Simulation summary

At the MACE-MPA-0 (machine-learned potential) level, intermetallic Ru3PtCu2Al2 in Fmmm (remark: doubtful: the cell and its end members may not have kept one structure) shows an energy of mixing from Pt2CuAl and Ru2CuAl in the P4/mmm structure of -6.829 meV/atom.